Simulation summary

amorphous SiO2 with 4.1 OH per nm², dicobalt hexacarbonyl tert-butylacetylene adsorbed, 1.45 nm² cell, gas at 10 Pa | transition-state theory on ωB97M-V//r2SCAN+rVV10 (remark: not checked against measurements; its electronic state is in doubt; one patch of a glass that a learned potential made; the slab has a lower form) | log₁₀ of the equilibrium fractional surface coverage of the undissociated molecule at 250 °C, reactions excluded: -5.4